First-principles data

We ran DFT (PBE) on monoclinic AlSc₂GaB₂N₆ (Cm, monoclinic) (remark: doubtful: the cell and its end members may not have kept one structure) and found that its energy of mixing from GaAl3B2N6 and GaSc3B2N6 in the Cm structure is 16.30 meV/atom.